{"compound": "hexagonal Y3AgAl3Si2", "space_group": "P-62m, no. 189", "method": "r²SCAN", "states at the Fermi level per eV per atom of its element (Y 4d)": 0.61, "states at the Fermi level per eV per atom of its element (Ag 4d)": 0.13, "states at the Fermi level per eV per atom of its element (Al 3p)": 0.25, "states at the Fermi level per eV per atom of its element (Si 3p)": 0.26}
{"compound": "orthorhombic Hf3O3N2", "space_group": "Cmc2_1, no. 36", "method": "r²SCAN", "gap slope with pressure [meV/GPa]": 7.3, "calculated gap slope with log volume [eV]": -1.40, "calculated least direct gap slope with log volume [eV]": -0.69, "hydrostatic bulk modulus [GPa]": 193}
{"compound": "orthorhombic TiRhPdAu", "space_group": "Pmmm, no. 47", "method": "r²SCAN", "bulk modulus [GPa]": 209}
{"compound": "cubic Li4PbCu3F12", "space_group": "Im-3, no. 204", "method": "r2SCAN shifted to the HSE06 gap", "onset of direct absorption at 10 per μm [eV]": 7.19, "direct absorption at 589 nm [per μm]": 0.00, "efficiency of an ideal solar cell 0.5 μm thick by direct absorption [%]": 0.0}
{"compound": "Sr2Au3Al5", "space_group": "Ibam", "method": "r²SCAN", "unscreened plasma energy of free electrons [eV]": 4.36, "least unscreened plasma energy over polarisations [eV]": 4.00, "lowest plasmon [eV]": 12.13, "plasmonic quality −ε1/ε2 at 633 nm": 0.51, "sunlight absorbed by an opaque piece [%]": 34, "daylight through a 10 nm film [%]": 31}
{"compound": "monoclinic Co2TaTe6", "space_group": "C2/m, no. 12", "method": "r2SCAN+rVV10", "quadrupole coupling size (Ta) [MHz]": 1606, "highest NQR line (Ta) [MHz]": 344}
{"compound": "tetragonal Zr4NiBi2", "space_group": "I4/mcm, no. 140", "method": "r²SCAN", "remark": "metallic, and in good metals electrons carry most of the heat", "bulk over shear modulus": 2.05, "longitudinal sound speed [km/s]": 4.04, "transverse sound speed [km/s]": 2.20, "mean sound speed [km/s]": 2.45, "Debye temperature [K]": 256, "minimum lattice thermal conductivity [W/(m K)]": 0.58}
{"compound": "tetragonal Na2AgAsSe4", "space_group": "I-4, no. 82", "method": "r2SCAN+rVV10", "electron density of states mass [m_e]": 2.5, "effective density of conduction states at 300 K [per cm³]": 9.6e+19, "distance to the next conduction band [eV]": 1.88, "hole mass [m_e]": 1.7, "hole density of states mass [m_e]": 2.6, "effective density of valence states at 300 K [per cm³]": 1.1e+20}